amorphous SiO2 with 4.1 OH per 100 Å² of surface, reaction MeSH → SMe* + H* (by S-H scission, opening one of the surface's Si-O bonds; MeSH = methanethiol), in-plane cell area 1.45 nm²
functional: r²SCAN+rVV10
remark: one patch of a glass that a learned potential made; the slab has a lower form
length of the new H-O bond in the product: 0.97 Å
length of the new S-Si bond in the product: 2.11 Å